{"formula": "tantalum(III) nitride", "sg": "No. 189", "case": "point defect Pᵢ, lowest-energy site, kick-out configuration: P on N site with the N atom ejected, P coordinated by 5 N and 5 Ta, host N off lattice sites", "xc": "r²SCAN", "shortest P-N interatomic distance [Å]": 2.24, "shortest P-Ta interatomic distance [Å]": 2.26, "off-center displacement of P from the vacancy at the nearest ideal N site [Å]": 0.13}